SrCa<sub>3</sub>Zn<sub>2</sub>N<sub>4</sub> [Amm2], +1.5% biaxial strain in the (001) plane by LDA → hole mass (harmonic mean over directions) 0.761 m_e
K2Ge2CS [P3m1], on the lattice of K2Sn2CS by r²SCAN → density of states within about 0.2 eV of the Fermi level 0.598 states/eV per atom